Simulation summary

Mg$_{5}$Y (P4/mmm, No. 123) was studied in PBEsol, where its R(589 nm) equals 74.54 %, its refractive index at a wavelength of 589 nm equals 2.197, its extinction coefficient at 589 nm equals 4.928, its refractive index at a wavelength of 193 nm equals 0.319 and its extinction coefficient at 193 nm equals 1.405.